Simulation summary

rhombohedral Ga4Al2PAs5 (space group R3, No. 146) | TASK | calculated band gap: 1.83 eV
tetragonal Pd2Au2Bi(100) slab (space group P4/mbm, No. 127), thickness t = 7.2 Å | HSE06 | calculated band gap: 0.00 eV
trigonal CoNi3Cu2(0001) slab (space group P-3m1, No. 164), thickness t = 12.2 Å | HSE06 | calculated band gap: 0.00 eV
orthorhombic plutonium(III) bromide (space group Cmcm, No. 63), two-dimensional structure, 1L | HSE06+D3(BJ) (remark: doubtful) | calculated band gap: 2.66 eV
monoclinic La2SeS3 (space group Pc, No. 7) | r2SCANh | calculated band gap: 0.96 eV
VFe2Pt2, (001) surface slab, thickness ≈ 8 Å, indexed as {110} in the underlying tetragonal cell, Pd substituted for the outermost Pt | r2SCAN (remark: doubtful) | calculated band gap: 0.00 eV
orthorhombic Bi2S2Se (space group Immm, No. 71) | r2SCAN | calculated band gap: 1.04 eV
orthorhombic Ba3Sr5S8 (space group Amm2, No. 38) | LDA | calculated band gap: 1.72 eV